Calculated properties

We ran DFT (r2SCAN) on the Al vacancy on Al-terminated θ-CuAl2(211) (ideal cut, lowest-energy termination) (remark: not checked against measurements; this ideal face wouldn't be stable in equilibrium) and found that its Vineyard attempt frequency (along [-111]) is 21 THz and its magnitude of the saddle's imaginary frequency (along [-111]) is 1.5 THz.

When an O atom (in OH; bonded to H, and to Si of the surface; donating an H bond to N) of reacted acetic acid (split into C2H3O (on N and Si) and OH (on Si)) on clean (0001) surface of β-Si3N4 (at a coverage of 0.67/nm²) is calculated with HSE06 ΔSCF on r2SCAN+rVV10 geometries (remark: not checked against measurements; the surface is metastable, as it has a lower form; other products may be lower), the core-level O 1s binding-energy shift (relative to O bonded to H and C in gaseous AcOH) is -2.83 eV.

We ran HSE06 on r2SCAN geometries on an In atom (bonded to 4 O and 1 H; to 5 O without the defect; 2.08 Å from the defect) at an O vacancy holding one H (charge -1; as H on metal; the missing O was bonded to 3 In; nearest metals In at 2.1 Å, In at 2.1 Å, In at 3.1 Å, In at 3.6 Å and Ga at 3.7 Å) in amorphous InGaZnO_x (In/Ga/Zn molar ratio 10/1/1) (remark: such values missed their lab check, which had only other elements; a learned potential made the glass; it may ionize in a larger cell; metals trap two of the electrons, and in HSE06 such forms are almost never as stable as charge +1; includes a lasting rearrangement of the glass) and found that its quadrupole coupling C_Q of ¹¹⁵In is -270 MHz.

When a Zn atom (bonded to 4 O; 3.34 Å from the defect) at an O vacancy holding one H (charge -1; as H on metal; the missing O was bonded to 4 Zn; nearest metals Zn at 1.4 Å, Zn at 1.6 Å, Zn at 1.8 Å, Zn at 2.2 Å and Zn at 3.6 Å) in amorphous Ga-Zn oxide (Ga:Zn = 1:5) is calculated with DFT (r2SCAN) (remark: such values missed their lab check; a learned potential made the glass; metals trap two of the electrons, and in HSE06 such forms are almost never as stable as charge +1), the quadrupole coupling C_Q of ⁶⁷Zn is 17.2 MHz and the field-gradient asymmetry η is 0.85.

When the gas-phase EI fragmentation MoH2Cl4 + e⁻ → [MoHCl4]⁺ (rearrangement ion) + H + 2e⁻ is calculated with ωB97M-V//ωB97X-D3(BJ) (remark: not checked against measurements; the neutral has a lower form), the thermochemical threshold energy at 0 K is 9.48 eV.

When a shorted capacitor of wurtzite AlN (0001) between Pd(111) electrodes (8 cation planes thick, fcc Pd strained to fit the film, abrupt single-domain model, planes counted from the interface that the polarization points away from) is calculated with r2SCAN+rVV10 (remark: not checked against measurements), the mean cation Bader charge in cation plane 1 is 2.39 e, the mean cation Bader charge in cation plane 2 is 2.40 e, the mean cation Bader charge in cation plane 3 is 2.40 e, the mean cation Bader charge in cation plane 4 is 2.40 e, the mean cation Bader charge in cation plane 5 is 2.40 e and the mean cation Bader charge in cation plane 6 is 2.40 e.

When a free-standing TiO2(100) thin film (rutile, P42/mnm, 6 cation layers) (oxygen added in peroxide form, 2 O per side in a 54 Å² (2×2) cell) is calculated with PBEsol on r2SCAN+rVV10 geometries (remark: not checked against measurements; these methods wrongly put other TiO2 phases below rutile), the energy relative to the bulk rutile (P42/mnm) phase and free O2 at 0 K is 267.0 meV per cation.

We ran hybrid DFT (HSE06) on La on Hf's site in HfZrO4 (space group Pc) (polar orthorhombic phase, Hf and Zr in alternate (001) planes, charge +2, spin 3/2, about C1 symmetry, nucleus: La with 8 O at 2.29 to 2.95 Å, part of the defect, 4.66 Å from the atom with the most spin) (remark: a lower, rearranged state exists; the defect's images may have set the spin's place; the isotropic part lacks core polarization) and found that its principal ¹³⁹La hyperfine value (smallest in size) is 28.5 MHz, its principal ¹³⁹La hyperfine value (middle in size) is 38.5 MHz and its principal ¹³⁹La hyperfine value (largest in size) is 73.7 MHz.

We ran PBEsol ΔSCF on HSE06 geometries on an O atom (bonded to 1 H at 0.96 Å and 3 Hf at 2.18 to 2.28 Å; bonded to the added H; 4.5 Å into the monoclinic HfO2 from the interface) at interstitial H (charge +1; 4.8 Å into the monoclinic HfO2 from the interface) in a stack of m-HfO2(001)/a-SiO2 heterostructure (remark: atoms' shifts narrowly missed their lab check; one small model of the interface) and found that its core-level O 1s binding-energy shift (relative to the mean line inside the monoclinic HfO2 without the defect) is 2.10 eV, its initial-state part of the O 1s shift (relative to the mean line inside the monoclinic HfO2 without the defect) is 1.35 eV and its final-state (screening) part of the O 1s shift (relative to the mean line inside the monoclinic HfO2 without the defect) is 0.75 eV.

When interstitial H in amorphous Ga-Zn-O with an Ga/Zn atomic ratio of 5/1 (q = -1, d(H–Ga) = 1.55 Å, d_min(H···O) = 2.37 Å) is calculated with DFT (r2SCAN) (remark: a learned potential made the glass; this method's wavenumbers just missed their lab check), the highest harmonic wavenumber of H is 1990 cm-1 and the Bader charge of H is -0.43 e.

When a free-standing (100) slab of tetragonal (P42/nmc) ZrO2 with 8 cation layers (Miller indices referred to a 3.6 × 3.6 × 5.2 Å cell, 3 HF adsorbed per 37 Å² surface cell on each side) is calculated with r2SCAN+rVV10 (remark: not checked against measurements; it may have no barrier to the lower form; sensitive to the arrangement of H; only metastable), the effective coordination number in cation layer 7 (counted from the face with the higher vacuum level) is 6.8 and the effective coordination number in cation layer 8 (counted from the face with the higher vacuum level) is 6.2.

When an In atom (neighbours O at 2.05, 2.06, 2.06 and 2.32 Å; H at 2.35 Å; nearest metal Ga at 3.15 Å; 2.35 Å from the defect) at an O vacancy holding one H (charge 0; as H on metal; the missing O was bonded to 3 In and 1 Ga; nearest metals In at 2.1 Å, In at 2.4 Å, Ga at 2.6 Å, In at 3.0 Å and In at 3.0 Å) in amorphous InGaZnO_x (In/Ga/Zn molar ratio 4/1/1) is calculated with DFT (r2SCAN) (remark: a learned potential made the glass; this form is never the stable one in HSE06), the net s spin on the atom (in its PAW sphere) is 0.011 electrons, the net p spin on the atom (in its PAW sphere) is 0.027 electrons and the net d spin on the atom (in its PAW sphere) is 0.014 electrons.

When YBi2Cu2O4Se2 (space group I4/mmm) (after r2SCAN structural relaxation) is calculated with LAK, the mean Fermi velocity is 3.31 ×10⁵ m/s.

We ran LAK on r2SCAN geometries on a Ga atom (neighbours O at 1.85, 1.95, 2.05 and 2.07 Å; H at 1.55 Å; nearest metal Ga at 3.06 Å; 1.55 Å from the defect) at interstitial H (charge -1; as H on metal; nearest metals Ga at 1.5 Å, Zn at 2.6 Å, Ga at 3.0 Å, Ga at 3.0 Å and Ga at 3.1 Å) in amorphous In-Ga-Zn oxide (In:Ga:Zn = 1:3:2) (remark: such values missed their lab check; a learned potential made the glass; usually not the lowest form at this charge) and found that its quadrupole coupling C_Q of ⁷¹Ga is -40.1 MHz and its field-gradient asymmetry η is 0.28.

We ran RPBE on oxygen segregated at the Cu(111)∥C-terminated 3C-SiC(-1-1-1) coincidence interface (Γ = 1/0.72 atoms/nm², 13:9 interface supercell, twisted by 13.9°, SiC lattice strained -1.4% and -1.4%) (remark: not checked against measurements; an idealized interface, with no sites tried inside the SiC) and found that its segregation energy from an interstitial site in bulk Cu (negative if bound) (most stable site) is -1.12 eV.

We ran r2SCAN+rVV10 on monoclinic (P21/c) HfO2 with Al on 12.5% of the cation sites and compensating vacancies on 3.12% of the O sites, with the dopants filling adjacent cation planes in turn, normal to the polar phase's a axis (stress-free, Hf28Al4O62 cell) and found that its mean Bader charge of Al is 2.59 e, its mean Bader charge of Hf is 2.72 e and its mean Bader charge of O is -1.40 e.